Simulation summary

formula; space group; case; experiment; functional; result
orthorhombic CrW2Ta; Imm2, no. 44; -; -; HSEsol; computed Eg 0.00 eV
YScIn2N4; P4mm; +1% biaxial strain in the (001) plane; -; vdW-DF3-opt1; cell volume per atom 12.9 Å³/atom
SnO2; Pbca; +1.5% biaxial strain in the (001) plane, other dimensions held; unstrained SnO2 (rutile, P42/mnm): band gap = 3.6 eV (single crystal); DFT-HSE06; "computed minimum direct band gap 2.253 eV; E_strain 2.414 meV/atom; mean in-plane stress σ∥ (positive = tensile) -0.135 GPa"
triclinic AlClI2; P1, no. 1; -; -; r2SCAN+D4; computed Eg 2.87 eV
Sc2O2Te; P-3m1; -; -; DFT-HSE06; formation energy -2.88 eV/atom
tetragonal ordered Ta4Al0.5Ga0.5Ge; P422, no. 89; -; -; DFT-HSE06; electronic density of states near the Fermi level (within about 0.4 eV) 0.431 states/eV per atom
tetragonal PbBa4O5; I4, no. 79; under biaxial strain of +2% in the (001) plane; -; DFT-PBEsol; "E_strain 6.541 meV/atom; mean in-plane stress σ∥ (positive = tensile) 2.518 GPa"
orthorhombic FeC2 (iron dicarbide); Cmmm, no. 65; using the FeB2 cell parameters; -; DFT-PBEsol; "mean nearest-neighbour (NN) spacing 1.646 Å; avg. NN distance at the C site (3 neighbors) 1.524 Å"